{"compound": "InGaZnO4 quenched into the amorphous state at 3 K ps⁻¹", "system": "O atom (bonded to 1 In, 1 Ga and 1 Zn; 3.83 Å from the defect) at an O vacancy holding one H (charge -1; as H on metal; the missing O was bonded to 1 In, 1 Ga and 2 Zn; nearest metals Ga at 1.2 Å, Ga at 1.7 Å, Ga at 2.8 Å, Zn at 3.0 Å and In at 3.3 Å)", "method": "HSE06 on r2SCAN geometries", "remark": "such values missed their lab check; a learned potential made the glass; it may ionize in a larger cell; metals trap two of the electrons, and in HSE06 such forms are almost never as stable as charge +1", "C_Q (e²qQ/h) of ¹⁷O [MHz]": 5.24}